Computed values

Within r2SCAN + dilute-defect thermodynamics, dizirconium silicide (space group No. 140) (0.2 at.% excess Si) (remark: this method missed its lab check on diffusion in compounds; a lower path may exist) is found to have an Arrhenius activation energy of Dc for the Si antisite-vacancy pair at 300 °C, including defect formation and migration of 3.95 eV.